| compound | symmetry | system | method | remark | result |
|---|---|---|---|---|---|
| Ca₂PbSnO₆ | P2₁/c | (010) face, 8.7 Å thick | HSE06 | - | calculated E_gap 2.37 eV |
| PtCu | I41/amd | (001) surface, 3.8 Å film | MEAM (force field) | - | γ_surf 1.99 J m-2 |
| BaB₂VO₆ | R3̄ | Ge_B defect, substitution level 1/8 | r²SCAN | doubtful: the run may have ended in a false, metastable or unconverged electronic or spin state | max. atomic spin moment ms 1.351 Bohr magnetons |
| Ti₂Au₂C | R3̄m | (112̄0) face, 10.6 Å thick | HISS | - | calculated E_gap 0.00 eV |
| BeY3CrS7 | P63 | neutral S vacancy (site 3 of 3), 24-atom cell | r²SCAN | not the ground state | total spin moment ms of the cell 8 Bohr magnetons; max. atomic spin moment ms 3.508 Bohr magnetons |
| Mg₃Zr | P4/mmm | Hᵢ⁰ defect, 32 atoms/cell | MS2 | - | DOS within ~0.4 eV of EF 0.539 states/eV per atom |
| AlB₂N₃ | P6₃mc | Si_Al defect, 25% Si substitution | r²SCAN | - | total spin moment ms of the cell 1 Bohr magnetons; max. atomic spin moment ms 0.149 Bohr magnetons |
| Bi₂AsS₂ | C2/m | Sb_Bi defect (3-fold site), 8.33% Sb substitution | HSE06 | - | calculated max. energy gap near EF 0.778 eV; calculated energy separation between the highest filled and lowest empty states 0.778 eV |
| FeAsO₄ | C2 | Co_Fe defect, substitution level 1/4 | r²SCAN | - | calculated energy separation between the highest filled and lowest empty states 1.012 eV |
| Ni₂TeSe₃ | - | Va_Ni⁰ defect (next to 4 Se and 2 Te) in a sheet, relative to the pure elements, supercell of 36 atoms | PBEsol | - | energy of formation 1.21 eV |
| BaCa₃Ge₂ | Pmc2₁ | (110) face, 8.6 Å thick | rev-vdW-DF2 | - | ionization energy 2.61 eV |
| Tl₄SSe | C2/m | - | HSE06 | - | calculated E_gap 0.00 eV |